Simulation summary

Crystal	Space group	Functional	Weight of the conductivity under 0.5 eV by DMFT, as a share of the bands' [%]	Daylight transmittance of a 10 nm film by DMFT [%]	Solar absorptance of a metal's flat surface by DMFT [%]	Absorption coefficient at 633 nm by DMFT [per μm]	Reflectance at 633 nm by DMFT [%]	Paramagnet's gap in DMFT's optics [eV]
CaNbN2	R-3m, #166	r²SCAN+DMFT at 600 K with no U on the anions	94	56	56	14.0	22	0.0
ZrMoN	P4/nmm	r²SCAN+DMFT at 600 K with no U on the anions	97	29.4	47	42.7	43	0.0